First-principles data

## reaction SiH2Cl2* → SiHCl2* + H* on Si-terminated MnP-type RhSi(011) (axes b < a < c) precovered with 4.4 CH2CHCH2 per nm², 1.58 nm² cell
rev-vdW-DF2 results
remark: not checked against measurements; the layer rearranges into a higher form than its reference, and a lower one may exist
ΔE of reaction with adsorbates at infinite separation: -0.45 eV

## elementary step Si2H6(ads) + Cl(ads) → SiH3SiH2(ads) + HCl(ads) on NiSi(111) (Ni/Si termination) precovered with 6.9 Cl atoms/nm², 1.16 nm² cell
rev-vdW-DF2 results
remark: not checked against measurements; the layer rearranges into a higher form than its reference, and a lower one may exist
ΔE of reaction with adsorbates at infinite separation: 0.16 eV

## Cl loss from SiHCl3* to give SiHCl2* and Cl* on the Si-terminated (10-12) facet of NbSi2 already carrying 5.2 I adatoms per nm², 1.53 nm² cell
optB88-vdW//rev-vdW-DF2 results
remark: not checked against measurements; the surface itself rearranges
ΔE of reaction with adsorbates at infinite separation: -0.53 eV

## (101) surface of α-cristobalite SiO2 with 4.9 Q³ silanols per nm², reaction Sn-O-H* + InMe3 → Sn-O-InMe2* + CH4 (next cycle's ligand exchange; following O-H* + SnCl4 → O-SnCl3* + HCl and then O-SnCl3* + H2O → O-SnCl2(OH)* + HCl and then O-SnCl2(OH)* + H2O → O-SnCl(OH)2* + HCl and then O-SnCl(OH)2* + H2O → O-Sn(OH)3* + HCl; the grafted Sn is bonded to one O and one OH of the surface), 1.63 nm² cell
HSE06-D3(BJ)//r2SCAN+rVV10 with a ωB97M-V cluster correction results
remark: not checked against measurements; other bonds change too; the starting surface has a lower form
reaction energy from separated reactants to separated products: -1.77 eV
energy of the adsorbed products relative to the separated reactants, prior to desorption: -1.89 eV
E_des of the gas-phase product: 0.12 eV

## CHNH2(a) → CHNH(a) + H(a) on the Al-terminated (10-11) face of Ni2Al3
rev-vdW-DF2 results
remark: not checked against measurements
ΔE of reaction with adsorbates at infinite separation: -0.81 eV

## H-covered Ge(111) with one adatom bound to each topmost Ge, etch step (*Ge)GeCl3 → *GeCl + GeCl2(g) (GeCl2 leaving; once the site has reacted with 2 HCl), 1.25 nm² cell
HSE06-D3(BJ)//r2SCAN+rVV10 with a ωB97M-V cluster correction results
remark: r2SCAN+rVV10 missed its lab check on desorption; may include the relief of strain in an etched pit
reaction energy to separated products: 0.85 eV

## reaction Al(iPr-amd)(CH3)* → Al(CH3)* + iPr-amd* on Al/Cu-terminated θ-CuAl2(101), iPr-amd: N,N'-diisopropylacetamidinate
r2SCAN+rVV10//rev-vdW-DF2 results
remark: this method puts whole depositions too far uphill
ΔE of reaction with adsorbates at infinite separation: 0.43 eV

## reaction SiH2I2* → SiHI2* + H* on Ru/Si-terminated CsCl-type RuSi(110) precovered with 7.2 Cl per nm², 0.97 nm² cell
RPBE//rev-vdW-DF2 results
remark: not checked against measurements; the layer rearranges into a higher form than its reference, and a lower one may exist; an adsorbed state may be short-lived
ΔE of reaction with adsorbates at infinite separation: 0.54 eV

## the reaction H2O* → OH* + H* on Rh(211) precovered with 1.7 (Cp) per nm², 1.78 nm² cell
rev-vdW-DF2 results
remark: not checked against measurements; the search may have missed a lower arrangement of the layer
ΔE of reaction with adsorbates at infinite separation: -0.50 eV

## the reaction CHCHCC(O)CH2CH2CC* + O* → CCHCC(O)CH2CH2CC* + OH* on Ir(100)
RPBE//rev-vdW-DF2 results
remark: not checked against measurements
ΔE of reaction with adsorbates at infinite separation: 0.20 eV

## Ge-terminated Si(001)-2×1, otherwise clean, reaction SiHCl* → SiH* + Cl* (decomposition of an adsorbed fragment; the group's Cl moves to a surface Ge atom that is two bonds from its site) bridging the two atoms of one dimer (Ge and Ge), 2.36 nm² cell
rev-vdW-DF2//r2SCAN+rVV10 results
remark: not checked against measurements; other bonds change too
reaction energy ΔE: 0.41 eV

## Si(111), with one H on each top Si atom, etch step (*Si)3SiH + Br(g) → (*Si)3Si• + HBr(g) (Br• taking H), 1.15 nm² cell
rev-vdW-DF2//r2SCAN+rVV10 results
remark: not checked against measurements; without the halogen atom's spin-orbit coupling
reaction energy from separated reactants to separated products: -0.51 eV

## the reaction C2H6* → 2 CH3* on Si-terminated Mo5Si3(110)
r2SCAN+rVV10//rev-vdW-DF2 results
remark: not checked against measurements
ΔE of reaction with adsorbates at infinite separation: -0.37 eV

## surface step MoO(OH)Br2* → MoOBr2* + OH* on molybdenum/silicon-terminated tetragonal MoSi2(110)
rev-vdW-DF2 results
remark: this method puts whole depositions too far uphill
ΔE of reaction with adsorbates at infinite separation: 0.06 eV

## AlHI2* dissociation to AlI2* + H* on the (110) face of Al-terminated D0₂₃ (ZrAl3-type) ZrAl3
RPBE//rev-vdW-DF2 results
remark: this method puts whole depositions too far uphill
ΔE of reaction with adsorbates at infinite separation: 0.12 eV

## hydrogenated amorphous SiC with 42 atomic percent hydrogen (simulated as Si40C44H60), reaction Si-C + H2S → Si-SH + H-C of one molecule with one Si-C bond, lowest found in a search over such bonds
rev-vdW-DF2 on r2SCAN+rVV10 geometries results
remark: the same calculation in r2SCAN+rVV10 missed its lab check on reaction energies; the glass is a bond-switching model
energy change on reaction, starting from the free gas and the gas-free glass (negative when favoured): -1.02 eV